Calculated properties

[DFT (r2SCAN)] In-Ga-O in the amorphous phase (In:Ga at. ratio 1:5), O atom (bonded to 3 Ga; 1.77 Å from the defect) at interstitial H (charge -1; as a hydroxyl; nearest metals Ga at 2.4 Å, Ga at 2.5 Å, In at 2.6 Å, Ga at 3.0 Å and Ga at 3.1 Å) (remark: not checked against measurements; a learned potential made the glass; metals trap two of the electrons, and in HSE06 such forms are almost never as stable as charge +1; without the cell's charged background, about 0.2 eV higher per unit of positive charge; with the core hole its sign may differ): initial-state O 1s core-level shift (CLS) from the mean O binding energy in the defect-free film = -0.01 eV, defect-induced initial-state shift in the O 1s binding energy of the same atom = -0.03 eV
[DFT (r2SCAN)] a-InGaZnO (In:Ga:Zn = 1:3:6), O atom (bonded to 4 Zn; to 5 Zn without the defect; 3.06 Å from the defect) at an O vacancy holding one H (charge +1; as H on metal; the missing O was bonded to 1 Ga and 3 Zn; nearest metals Zn at 1.7 Å, Zn at 2.1 Å, Ga at 2.7 Å, Zn at 2.7 Å and Ga at 3.5 Å) (remark: not checked against measurements; a learned potential made the glass; without the cell's charged background, about 0.2 eV higher per unit of positive charge; with the core hole its sign may differ): initial-state O 1s core-level shift (CLS) from the mean O binding energy in the defect-free film = -0.49 eV, defect-induced initial-state shift in the O 1s binding energy of the same atom = -0.33 eV
[DFT (r2SCAN)] a-InGaZnO (In:Ga:Zn = 3:2:1), O atom (bonded to 3 In and 1 Zn; 3.37 Å from the defect) at an O vacancy (charge 0; the missing O was bonded to 1 Ga and 3 Zn; nearest metals Zn at 1.6 Å, Ga at 1.7 Å, Zn at 2.3 Å, Zn at 2.5 Å and In at 3.2 Å) (remark: not checked against measurements; a learned potential made the glass; with the core hole its sign may differ): initial-state O 1s core-level shift (CLS) from the mean O binding energy in the defect-free film = -0.21 eV, defect-induced initial-state shift in the O 1s binding energy of the same atom = -0.03 eV
[DFT (r2SCAN)] In-Ga-O in the amorphous phase (In:Ga at. ratio 1:2), O atom (bonded to 2 In and 1 Ga; 2.78 Å from the defect) at interstitial H (charge -1; as H on metal; nearest metals Ga at 1.5 Å, In at 2.7 Å, Ga at 2.8 Å, Ga at 3.5 Å and Ga at 3.6 Å) (remark: not checked against measurements; a learned potential made the glass; usually not the lowest form at this charge; includes a lasting rearrangement of the glass; without the cell's charged background, about 0.2 eV higher per unit of positive charge; with the core hole its sign may differ): initial-state O 1s core-level shift (CLS) from the mean O binding energy in the defect-free film = -0.29 eV, defect-induced initial-state shift in the O 1s binding energy of the same atom = 0.19 eV
[DFT (r2SCAN)] Ga-Zn-O in the amorphous phase (Ga:Zn at. ratio 5:1), O atom (bonded to 2 Ga and 1 Zn; 3.06 Å from the defect) at interstitial H (charge +1; as a hydroxyl; nearest metals Ga at 2.3 Å, Zn at 2.3 Å, Ga at 2.7 Å, Ga at 3.0 Å and Ga at 3.6 Å) (remark: not checked against measurements; a learned potential made the glass; without the cell's charged background, about 0.2 eV higher per unit of positive charge; with the core hole its sign may differ): initial-state O 1s core-level shift (CLS) from the mean O binding energy in the defect-free film = -0.13 eV, defect-induced initial-state shift in the O 1s binding energy of the same atom = -0.18 eV
[DFT (r2SCAN)] In-Ga-O in the amorphous phase (In:Ga at. ratio 2:1), O atom (bonded to 2 In and 1 Ga; to 3 In and 1 Ga without the defect; 2.90 Å from the defect) at an O vacancy (charge 0; the missing O was bonded to 2 In and 1 Ga; nearest metals In at 1.7 Å, In at 1.9 Å, Ga at 2.0 Å, In at 3.6 Å and In at 3.8 Å) (remark: not checked against measurements; a learned potential made the glass; with the core hole its sign may differ): initial-state O 1s core-level shift (CLS) from the mean O binding energy in the defect-free film = 0.11 eV, defect-induced initial-state shift in the O 1s binding energy of the same atom = 0.06 eV
[DFT (r2SCAN)] Ga-Zn-O in the amorphous phase (Ga:Zn at. ratio 1:1), O atom (bonded to 1 Ga and 3 Zn; to 1 Ga and 2 Zn without the defect; 2.04 Å from the defect) at interstitial H (charge -1; as a hydroxyl; nearest metals Ga at 2.5 Å, Zn at 2.6 Å, Zn at 2.8 Å, Zn at 2.8 Å and Ga at 3.1 Å) (remark: not checked against measurements; a learned potential made the glass; metals trap two of the electrons; includes a lasting rearrangement of the glass; without the cell's charged background, about 0.2 eV higher per unit of positive charge; with the core hole its sign may differ): initial-state O 1s core-level shift (CLS) from the mean O binding energy in the defect-free film = -0.31 eV, defect-induced initial-state shift in the O 1s binding energy of the same atom = 0.26 eV
[DFT (r2SCAN)] a-InGaZnO (In:Ga:Zn = 3:1:1), O atom (bonded to 2 In and 1 Ga; 3.54 Å from the defect) at interstitial H (charge -1; as H on metal; nearest metals In at 1.9 Å, In at 1.9 Å, Ga at 3.2 Å, Ga at 3.3 Å and Ga at 3.3 Å) (remark: not checked against measurements; a learned potential made the glass; usually not the lowest form at this charge; without the cell's charged background, about 0.2 eV higher per unit of positive charge; with the core hole its sign may differ): initial-state O 1s core-level shift (CLS) from the mean O binding energy in the defect-free film = 0.28 eV, defect-induced initial-state shift in the O 1s binding energy of the same atom = 0.06 eV
[DFT (r2SCAN)] a-InGaZnO (In:Ga:Zn = 1:4:1), O atom (bonded to 1 In and 2 Ga; 3.01 Å from the defect) at an O vacancy holding two H (charge +2; as one H on metal and a hydroxyl; the missing O was bonded to 1 In, 1 Ga and 1 Zn; nearest metals Ga at 2.1 Å, Zn at 2.2 Å, In at 2.7 Å, Ga at 2.8 Å and Zn at 3.1 Å) (remark: not checked against measurements; a learned potential made the glass; without the cell's charged background, about 0.2 eV higher per unit of positive charge; with the core hole its sign may differ): initial-state O 1s core-level shift (CLS) from the mean O binding energy in the defect-free film = -0.03 eV, defect-induced initial-state shift in the O 1s binding energy of the same atom = 0.32 eV
[DFT (r2SCAN)] In-Zn-O in the amorphous phase (In:Zn at. ratio 1:3), O atom (bonded to 1 In and 3 Zn; 3.85 Å from the defect) at interstitial H (charge -1; as H on metal; nearest metals Zn at 1.6 Å, Zn at 1.7 Å, Zn at 2.8 Å, Zn at 3.1 Å and Zn at 3.2 Å) (remark: not checked against measurements; a learned potential made the glass; usually not the lowest form at this charge; includes a lasting rearrangement of the glass; without the cell's charged background, about 0.2 eV higher per unit of positive charge; with the core hole its sign may differ): initial-state O 1s core-level shift (CLS) from the mean O binding energy in the defect-free film = 0.20 eV, defect-induced initial-state shift in the O 1s binding energy of the same atom = 0.25 eV
[DFT (r2SCAN)] Ga-Zn-O in the amorphous phase (Ga:Zn at. ratio 1:2), O atom (bonded to 2 Ga and 1 Zn; to 2 Ga and 2 Zn without the defect; 3.88 Å from the defect) at an O vacancy (charge 0; the missing O was bonded to 4 Zn; nearest metals Zn at 1.5 Å, Zn at 1.6 Å, Zn at 1.9 Å, Zn at 2.2 Å and Zn at 3.1 Å) (remark: not checked against measurements; a learned potential made the glass; with the core hole its sign may differ): initial-state O 1s core-level shift (CLS) from the mean O binding energy in the defect-free film = 0.04 eV, defect-induced initial-state shift in the O 1s binding energy of the same atom = -0.05 eV
[DFT (r2SCAN)] a-InGaZnO (In:Ga:Zn = 2:3:1), O atom (bonded to 1 In, 1 Ga and 1 Zn; to 1 In, 1 Ga and 2 Zn without the defect; 2.85 Å from the defect) at an O vacancy holding one H (charge +1; as H on metal; the missing O was bonded to 2 In and 2 Ga; nearest metals Ga at 1.9 Å, In at 2.3 Å, Ga at 2.5 Å, In at 2.8 Å and Ga at 3.6 Å) (remark: not checked against measurements; a learned potential made the glass; without the cell's charged background, about 0.2 eV higher per unit of positive charge; with the core hole its sign may differ): initial-state O 1s core-level shift (CLS) from the mean O binding energy in the defect-free film = -0.43 eV, defect-induced initial-state shift in the O 1s binding energy of the same atom = -0.29 eV
[DFT (r2SCAN)] low-density amorphous structure of InGaZnO₄ at 5.24 grams per cubic centimetre, O atom (bonded to 2 Ga and 1 Zn; 3.24 Å from the defect) at an O vacancy (charge +2; the missing O was bonded to 1 In, 1 Ga and 1 Zn; nearest metals Ga at 2.4 Å, In at 2.5 Å, Zn at 2.6 Å, Ga at 2.8 Å and Zn at 3.3 Å) (remark: not checked against measurements; a learned potential made the glass; without the cell's charged background, about 0.2 eV higher per unit of positive charge; with the core hole its sign may differ): initial-state O 1s core-level shift (CLS) from the mean O binding energy in the defect-free film = 0.78 eV, defect-induced initial-state shift in the O 1s binding energy of the same atom = 0.12 eV
[DFT (r2SCAN)] a-InGaZnO (In:Ga:Zn = 2:1:3), O atom (bonded to 1 In and 2 Zn; 3.84 Å from the defect) at an O vacancy (charge +2; the missing O was bonded to 2 In and 1 Zn; nearest metals Zn at 2.1 Å, In at 2.4 Å, In at 2.8 Å, Zn at 3.1 Å and Zn at 3.1 Å) (remark: not checked against measurements; a learned potential made the glass; includes a lasting rearrangement of the glass; without the cell's charged background, about 0.2 eV higher per unit of positive charge; with the core hole its sign may differ): initial-state O 1s core-level shift (CLS) from the mean O binding energy in the defect-free film = -0.27 eV, defect-induced initial-state shift in the O 1s binding energy of the same atom = -0.18 eV
[DFT (r2SCAN)] Ga₂O₃ (amorphous), O atom (bonded to 3 Ga; 2.85 Å from the defect) at interstitial H (charge -1; as a hydroxyl; nearest metals Ga at 2.5 Å, Ga at 2.6 Å, Ga at 2.9 Å, Ga at 3.2 Å and Ga at 3.2 Å) (remark: not checked against measurements; a learned potential made the glass; it may ionize in a larger cell; metals trap two of the electrons; without the cell's charged background, about 0.2 eV higher per unit of positive charge; with the core hole its sign may differ): initial-state O 1s core-level shift (CLS) from the mean O binding energy in the defect-free film = -0.36 eV, defect-induced initial-state shift in the O 1s binding energy of the same atom = -0.02 eV
[DFT (r2SCAN)] In-Ga-O in the amorphous phase (In:Ga at. ratio 1:1), O atom (bonded to 2 In and 1 Ga; 2.14 Å from the defect) at interstitial H (charge +1; as a hydroxyl; nearest metals Ga at 2.5 Å, In at 2.6 Å, Ga at 2.6 Å, Ga at 2.7 Å and In at 2.8 Å) (remark: not checked against measurements; a learned potential made the glass; includes a lasting rearrangement of the glass; without the cell's charged background, about 0.2 eV higher per unit of positive charge; with the core hole its sign may differ): initial-state O 1s core-level shift (CLS) from the mean O binding energy in the defect-free film = 0.54 eV, defect-induced initial-state shift in the O 1s binding energy of the same atom = 0.18 eV
[DFT (r2SCAN)] a-InGaZnO (In:Ga:Zn = 5:1:6), O atom (bonded to 1 In, 1 Ga and 1 Zn; 3.06 Å from the defect) at interstitial H (charge -1; as a hydroxyl; nearest metals Zn at 2.6 Å, In at 2.7 Å, Ga at 2.8 Å, Zn at 2.8 Å and In at 2.8 Å) (remark: not checked against measurements; a learned potential made the glass; it may ionize in a larger cell; metals trap two of the electrons, and in HSE06 such forms are almost never as stable as charge +1; without the cell's charged background, about 0.2 eV higher per unit of positive charge; with the core hole its sign may differ): initial-state O 1s core-level shift (CLS) from the mean O binding energy in the defect-free film = -0.19 eV, defect-induced initial-state shift in the O 1s binding energy of the same atom = 0.01 eV
[DFT (r2SCAN)] Ga-Zn-O in the amorphous phase (Ga:Zn at. ratio 1:5), O atom (bonded to 4 Zn; 4.00 Å from the defect) at an O vacancy holding one H (charge +1; as H on metal; the missing O was bonded to 5 Zn; nearest metals Zn at 1.9 Å, Zn at 2.3 Å, Zn at 2.3 Å, Zn at 2.4 Å and Zn at 2.7 Å) (remark: not checked against measurements; a learned potential made the glass; without the cell's charged background, about 0.2 eV higher per unit of positive charge; with the core hole its sign may differ): initial-state O 1s core-level shift (CLS) from the mean O binding energy in the defect-free film = -0.15 eV, defect-induced initial-state shift in the O 1s binding energy of the same atom = -0.04 eV
[DFT (r2SCAN)] a-InGaZnO (In:Ga:Zn = 2:1:2), O atom (bonded to 1 In and 3 Zn; 3.33 Å from the defect) at an O vacancy (charge 0; the missing O was bonded to 2 Ga and 1 Zn; nearest metals Ga at 1.3 Å, Zn at 1.9 Å, Ga at 2.7 Å, Zn at 2.8 Å and In at 3.4 Å) (remark: not checked against measurements; a learned potential made the glass; includes a lasting rearrangement of the glass; with the core hole its sign may differ): initial-state O 1s core-level shift (CLS) from the mean O binding energy in the defect-free film = -0.28 eV, defect-induced initial-state shift in the O 1s binding energy of the same atom = -0.02 eV
[DFT (r2SCAN)] amorphous Ga-Zn oxide (Ga:Zn = 2:1), O atom (bonded to 2 Ga and 1 Zn; to 2 Ga without the defect; 3.13 Å from the defect) at interstitial H (charge -1; as H on metal; nearest metals Zn at 1.7 Å, Ga at 1.7 Å, Ga at 3.2 Å, Ga at 3.3 Å and Ga at 3.4 Å) (remark: not checked against measurements; a learned potential made the glass; usually not the lowest form at this charge; includes a lasting rearrangement of the glass; without the cell's charged background, about 0.2 eV higher per unit of positive charge; with the core hole its sign may differ): initial-state O 1s core-level shift (CLS) from the mean O binding energy in the defect-free film = 0.04 eV, defect-induced initial-state shift in the O 1s binding energy of the same atom = 0.70 eV
[DFT (r2SCAN)] amorphous In-Ga-Zn oxide (In:Ga:Zn = 1:2:1), O atom (bonded to 2 Ga and 1 Zn; 2.60 Å from the defect) at interstitial H (charge -1; as H on metal; nearest metals Ga at 1.5 Å, Zn at 2.3 Å, Ga at 3.1 Å, Ga at 3.2 Å and Ga at 3.2 Å) (remark: not checked against measurements; a learned potential made the glass; usually not the lowest form at this charge; without the cell's charged background, about 0.2 eV higher per unit of positive charge; with the core hole its sign may differ): initial-state O 1s core-level shift (CLS) from the mean O binding energy in the defect-free film = -0.52 eV, defect-induced initial-state shift in the O 1s binding energy of the same atom = -0.05 eV
[DFT (r2SCAN)] amorphous In-Ga-Zn oxide (In:Ga:Zn = 1:1:4), O atom (bonded to 4 Zn; 2.88 Å from the defect) at an O vacancy holding one H (charge +1; as H on metal; the missing O was bonded to 2 Ga and 2 Zn; nearest metals Ga at 1.8 Å, Ga at 1.9 Å, Zn at 2.5 Å, Zn at 2.7 Å and Zn at 3.3 Å) (remark: not checked against measurements; a learned potential made the glass; includes a lasting rearrangement of the glass; without the cell's charged background, about 0.2 eV higher per unit of positive charge; with the core hole its sign may differ): initial-state O 1s core-level shift (CLS) from the mean O binding energy in the defect-free film = 0.09 eV, defect-induced initial-state shift in the O 1s binding energy of the same atom = 0.09 eV
[DFT (r2SCAN)] In-Zn-O in the amorphous phase (In:Zn at. ratio 5:1), O atom (bonded to 4 In; 3.64 Å from the defect) at interstitial H (charge -1; as a hydroxyl; nearest metals Zn at 2.6 Å, In at 2.6 Å, In at 2.7 Å, In at 2.8 Å and In at 2.8 Å) (remark: not checked against measurements; a learned potential made the glass; it may ionize in a larger cell; metals trap two of the electrons, and in HSE06 such forms are almost never as stable as charge +1; includes a lasting rearrangement of the glass; without the cell's charged background, about 0.2 eV higher per unit of positive charge; with the core hole its sign may differ): initial-state O 1s core-level shift (CLS) from the mean O binding energy in the defect-free film = 0.24 eV, defect-induced initial-state shift in the O 1s binding energy of the same atom = -0.24 eV
[DFT (r2SCAN)] a-InGaZnO (In:Ga:Zn = 1:1:2), O atom (bonded to 1 In, 1 Ga and 2 Zn; 2.82 Å from the defect) at an O vacancy holding two H (charge +2; as one H on metal and a hydroxyl; the missing O was bonded to 2 In and 2 Zn; nearest metals Zn at 1.9 Å, In at 2.2 Å, In at 2.5 Å, Zn at 2.6 Å and Ga at 3.3 Å) (remark: not checked against measurements; a learned potential made the glass; without the cell's charged background, about 0.2 eV higher per unit of positive charge; with the core hole its sign may differ): initial-state O 1s core-level shift (CLS) from the mean O binding energy in the defect-free film = 0.45 eV, defect-induced initial-state shift in the O 1s binding energy of the same atom = 0.21 eV
[DFT (r2SCAN)] In-Zn-O in the amorphous phase (In:Zn at. ratio 2:1), O atom (bonded to 3 In; 3.39 Å from the defect) at an O vacancy holding two H (charge +2; as one H on metal and a hydroxyl; the missing O was bonded to 4 In; nearest metals In at 1.9 Å, In at 2.4 Å, In at 2.5 Å, In at 2.9 Å and Zn at 3.5 Å) (remark: not checked against measurements; a learned potential made the glass; without the cell's charged background, about 0.2 eV higher per unit of positive charge; with the core hole its sign may differ): initial-state O 1s core-level shift (CLS) from the mean O binding energy in the defect-free film = -0.12 eV, defect-induced initial-state shift in the O 1s binding energy of the same atom = 0.14 eV
[DFT (r2SCAN)] a-InGaZnO (In:Ga:Zn = 4:1:1), O atom (bonded to 3 In, 1 Ga and 1 Zn; to 3 In and 1 Zn without the defect; 3.27 Å from the defect) at interstitial H (charge +1; as a hydroxyl; nearest metals Ga at 2.7 Å, In at 2.7 Å, In at 2.8 Å, In at 2.9 Å and In at 3.0 Å) (remark: not checked against measurements; a learned potential made the glass; includes a lasting rearrangement of the glass; without the cell's charged background, about 0.2 eV higher per unit of positive charge; with the core hole its sign may differ): initial-state O 1s core-level shift (CLS) from the mean O binding energy in the defect-free film = 0.12 eV, defect-induced initial-state shift in the O 1s binding energy of the same atom = 0.22 eV
[DFT (r2SCAN)] In-Zn-O in the amorphous phase (In:Zn at. ratio 1:5), O atom (bonded to 2 In and 2 Zn; 3.13 Å from the defect) at an O vacancy holding one H (charge +1; as H on metal; the missing O was bonded to 2 In and 1 Zn; nearest metals Zn at 2.0 Å, In at 2.1 Å, In at 2.5 Å, Zn at 2.8 Å and Zn at 3.2 Å) (remark: not checked against measurements; a learned potential made the glass; without the cell's charged background, about 0.2 eV higher per unit of positive charge; with the core hole its sign may differ): initial-state O 1s core-level shift (CLS) from the mean O binding energy in the defect-free film = 0.18 eV, defect-induced initial-state shift in the O 1s binding energy of the same atom = 0.05 eV
[DFT (r2SCAN)] a-InGaZnO (In:Ga:Zn = 5:1:3), O atom (neighbours Zn at 1.93 Å (which has 4 O), Zn at 1.97 Å (4 O), Zn at 1.98 Å (4 O), In at 2.40 Å (5 O); 3.06 Å from the defect) at an O vacancy (charge 0; the missing O was bonded to 3 In and 1 Zn; nearest metals Zn at 1.7 Å, In at 2.0 Å, In at 2.2 Å, In at 2.8 Å and Zn at 3.0 Å) (remark: not checked against measurements; a learned potential made the glass; it may ionize in a larger cell; with the core hole its sign may differ): initial-state O 1s core-level shift (CLS) from the mean O binding energy in the defect-free film = -0.29 eV, defect-induced initial-state shift in the O 1s binding energy of the same atom = 0.27 eV
[DFT (r2SCAN)] In-Ga-O in the amorphous phase (In:Ga at. ratio 3:1), O atom (bonded to 2 In and 1 Ga; 3.14 Å from the defect) at interstitial H (charge +1; as a hydroxyl; nearest metals In at 2.6 Å, Ga at 2.6 Å, Ga at 2.7 Å, In at 2.9 Å and In at 2.9 Å) (remark: not checked against measurements; a learned potential made the glass; without the cell's charged background, about 0.2 eV higher per unit of positive charge; with the core hole its sign may differ): initial-state O 1s core-level shift (CLS) from the mean O binding energy in the defect-free film = 0.05 eV, defect-induced initial-state shift in the O 1s binding energy of the same atom = 0.11 eV
[DFT (r2SCAN)] amorphous In-Zn oxide (In:Zn = 1:2), O atom (neighbours Zn at 2.00 Å (which has 3 O), In at 2.11 Å (6 O), In at 2.20 Å (6 O), Zn at 2.38 Å (4 O); 2.7 Å from the defect) at an O vacancy holding two H (charge 0; as two H on metals; the missing O was bonded to 2 In and 2 Zn; nearest metals In at 2.1 Å, Zn at 2.2 Å, Zn at 2.4 Å, In at 2.8 Å and Zn at 3.0 Å) (remark: not checked against measurements; a learned potential made the glass; includes a lasting rearrangement of the glass; with the core hole its sign may differ): initial-state O 1s core-level shift (CLS) from the mean O binding energy in the defect-free film = -0.20 eV, defect-induced initial-state shift in the O 1s binding energy of the same atom = -0.64 eV